fluorinated (111) surface of cubic bixbyite In2O3 with 3.4 bridging F atoms per nm², surface In atom (bonded to 5 O, and to O of the adsorbate; 1.6 Å below the adsorbate-free surface's top heavy atom) beside reacted acetylacetone (enol) (split into C5H7O2 (on In) and H (on O)), coverage 0.56 per nm²
functional: PBEsol ΔSCF on r²SCAN+rVV10 geometries
remark: its lab check passed, but had no case like this; other products may be lower
core-level In 3d5/2 binding-energy shift (relative to the substrate's own line): 0.17 eV

wurtzite-structure AlN containing 8.33 at.% calcium and 8.33 at.% zirconium relative to total cations, (0001) film at +1% biaxial strain, one quasi-random Al40Ca4Zr4N48 cell, lowest unconstrained path found for polarization reversal in 48 formula units
functional: r²SCAN+rVV10
remark: not checked against measurements
switching barrier: 67.5 meV per formula unit

N2H4* → 2 NH2* on C6H6-precovered Mo(110) (1.1 C6H6/nm²), 1.75 nm² cell
functional: r²SCAN+rVV10//rev-vdW-DF2
remark: the same calculation in rev-vdW-DF2 missed its lab check on clean surfaces' barriers
activation barrier from the adsorbed reactant: 0.52 eV
reverse activation barrier from the separately adsorbed products: 3.41 eV

TaSi2 [P6222], free-standing 1.07 nm diameter [2-1-10] nanowire, 30 atoms per repeat, as Ta10Si20
functional: DFT-r2SCAN
remark: this method missed its lab check on elements' work functions; partly reconstructed from the ideal cut; magnetic here, unlike the bulk, perhaps spuriously
work function: 4.47 eV

wurtzite-structure CdS (P6₃mc) with an Ga concentration of 1.2×10²¹ cm⁻³, i.e. 6.25% of the Cd replaced, periodic array of neutral dopants, at the undoped r2SCAN+rVV10 lattice, no spin-orbit coupling
functional: DFT-r2SCAN
remark: the same calculation in HSE06 missed its lab check
computed change in the band gap on doping (between the host-like band edges): -0.215 eV

gas-phase oxidative-addition pathway from Pt(CH3)2(CO)2 + HBr to PtH(CH3)2Br(CO)2
functional: ωB97X-D3(BJ)
remark: the path may end in a higher isomer of the product
reaction entropy at 298 K and 1 bar: -145.8 J/(mol K)
zero-point contribution to the reaction enthalpy: 13.3 kJ/mol

polar orthorhombic hafnium dioxide [Pca21], defect pair of a titanium substitutional on hafnium and a zirconium substitutional on hafnium, charge +1, spin 1/2, about C1 symmetry, nucleus: Zr with 7 O at 2.01 to 2.51 Å, part of the defect, 4.68 Å from the atom with the most spin
functional: DFT-HSE06
remark: a lower, rearranged state exists; the electron may be partly the host's own
net spin on the atom (in its Voronoi cell): 0.001 electrons
net p spin on the atom (in its PAW sphere): 0.001 electrons
net d spin on the atom (in its PAW sphere): -0.001 electrons

Hf(NH)F2* dissociation to HfNF2* + H* on the HfN(100) surface exposing both Hf and N
functional: harmonic transition-state theory on optB88-vdW//rev-vdW-DF2
remark: the same calculation in rev-vdW-DF2 missed its lab check on barriers; the barrier may be too low, as DFT didn't follow the whole path
log10 of the forward rate constant in s⁻¹ (200 °C): 2.1
log10 of the forward rate constant in s⁻¹ (300 °C): 3.8
log10 of the forward rate constant in s⁻¹ (400 °C): 5.0
log10 of the backward rate constant in s⁻¹ (300 °C, per site at unit coverages): 4.0

cubic silicon carbide (SiC) [F-43m], Si_C at the C core of the 90° Shockley partial dislocation, Burgers vector 1/6⟨112⟩, line along ⟨110⟩, glide plane (111), core structure: glide set, with the double-period reconstruction, one defect per 12.3 Å of line
functional: HSE06 on r²SCAN geometries
remark: the same calculation in r2SCAN missed its lab check in Si
binding energy to the dislocation (positive if they attract, Fermi level 0.55 eV above the valence band): 3.51 eV
binding energy to the dislocation (positive if they attract, Fermi level 2.23 eV above the valence band): 3.08 eV

amorphous In-Ga-Zn-O (In:Ga:Zn = 4:1:1), O atom (bonded to 2 In, 1 Ga and 1 Zn; 3.64 Å from the defect) at an O vacancy holding one H (charge +1; as H on metal; the missing O was bonded to 2 In and 1 Ga; nearest metals Ga at 1.7 Å, In at 2.4 Å, In at 2.6 Å, In at 3.3 Å and In at 3.6 Å)
functional: LAK on r²SCAN geometries
remark: such values missed their lab check; a learned potential made the glass
quadrupole coupling C_Q of ¹⁷O: -1.90 MHz

Ag interface diffusion at the Cu(111) ∥ TaN(0001) CSL interface (WC-type TaN, N termination), matched at 4:3 surface cells, rotated by 30°, TaN strained by -0.6% and -0.6%
functional: DFT-PBEsol
remark: the same calculation in r2SCAN missed its lab check; an idealized interface
migration barrier of the pair of substitutional Ag and a vacancy on Cu sites (along [-101]): 0.99 eV
migration barrier of the pair of substitutional Ag and a vacancy on Cu sites (along [1-21]): 0.99 eV

layer of atomic H on the ferromagnetic Co(0001) surface, 14.7 H atoms/nm²
functional: rev-vdW-DF2
remark: this method missed its lab check on pure metals
mean adsorption energy per H atom (H taken from gaseous ½ H2, negative if exothermic): -0.49 eV